DFT results

[r²SCAN+rVV10 with HSE06 band edges] R-3m Sr3V2O8(0001) on Fm-3m PbTe(111) (remark: this method missed its lab check): barrier height for electrons going from PbTe to Sr3V2O8 = 2.00 eV